Computed values

At the DFT-r2SCAN level, a neutral Sc-on-Rh antisite in Sc2Rh4Cu2B [I4/mmm] (36-atom cell) shows an electronic density of states near the Fermi level (within about 0.4 eV) of 0.264 states/eV per atom. According to PBEsol+D3(BJ), Al2PAs [I-42d] has a heat of formation of -0.4 eV/atom. According to MS2, Cd3Zn5Se4Te4 [R3m] (remark: doubtful: it includes the strain energy of another functional's geometry) has a heat of formation of -0.5 eV/atom. According to DFT-PBEsol, Vac_Au (q = 0) in Ba2AuInO4 [P4/mmm] (32-atom cell) (remark: doubtful: the moment doesn't fit the electron count, so bands are partly filled on this k-mesh) has a total spin magnetic moment of the cell of 0.778 μB and a max. atomic spin moment m_s of 0.145 μB. According to DFT-PBEsol, CaAu3Sn3(010) surface [P2_1/m] (9.4 Å film) has a vacuum work function of 4.0 eV. According to r2SCAN+D3(BJ), Ga3Al5P2As6 [R3m] has a calculated widest band gap in the vicinity of the Fermi level of 1.455 eV and a calculated energy separation between the highest filled and lowest empty states of 1.455 eV. At the rSCAN level, ZnCd5S2SeTe3 [Cm] (remark: doubtful: it includes the strain energy of another functional's geometry) shows a heat of formation of -0.6 eV/atom. At the r2SCAN+rVV10 level, Hf2Pt3S7Se3 [Cm] shows a hole effective mass (harmonic mean over directions) of 0.338 m_e. At the DFT-PBEsol level, Ni substituting for Cu (3-fold site) in Ba3Cu4Sb4 [P-1] (1 in 12) shows a lattice parameter a of 4.525 Å, a unit-cell parameter b of 4.732 Å, a lattice constant c of 13.48 Å, an average bond length at the dopant site (3 nearest neighbors) of 2.495 Å and a ΔV_atom/V_atom of -0.433 %. At the DFT-r2SCAN level, Te_S in Cu3AlS4 [I-42m] (1 in 16) shows an electronic density of states near the Fermi level (within about 0.4 eV) of 0.605 states/eV per atom. According to vdW-DF2, Ti3Ni3GeSi2(10-10) surface [P-62m] (21.0 Å film) has an electronic density of states near the Fermi level (within about 0.2 eV) of 0.709 states/eV per atom. According to DFT-HSE06, NbGe [P2_13] has an electronic density of states near the Fermi level (within about 0.2 eV) of 0.315 states/eV per atom. According to DFT-r2SCAN, Vac_As (q = 0) (site 2 of 2) in Sc4As3Se [Cmmm] (32-atom cell, from the pure elements) has a defect formation energy of 3.8 eV. According to PET-OMAD-S (machine-learned potential), Ti_Zr (3-fold site) in Zr3AlC2 MAX phase (1 in 24) has a ΔE_sub of 0.1 eV. At the HISS level, Nb_Ta (site 2 of 4) in Ta4WTiC6 [P3m1] (1 in 16) (remark: doubtful: the cells may differ in a second way, such as a distortion that only some of them made, so their differences needn't come from the stated change) shows an electronic density of states near the Fermi level (within about 0.4 eV) of 0.233 states/eV per atom. According to DFT (LDA), Zn_Al (site 3 of 3) in In4GaAl3P8 [Pm] (1 in 6) has a calculated widest band gap in the vicinity of the Fermi level of 0.921 eV and a calculated energy separation between the highest filled and lowest empty states of 0.000 eV.